DFT results

Formula & Space group & Theory & Remark & Energy of mixing from LaTlSe2 and YTlSe2 in the R-3m structure [meV/atom] \\
\hline
La2YTl3Se6 & C2/m & MS-B86bl & doubtful: it includes the strain energy of another functional's geometry & 3.848 \\